Computed values

Formula  Space group  System  Method  Remark  ΔE (true interstitial − most stable form, on a host atom's site) [eV]
TiTaN2  I41/amd  Si migration by the interstitial mechanism, an ordered alloy  RPBE on r2SCAN geometries  not checked against measurements  0.46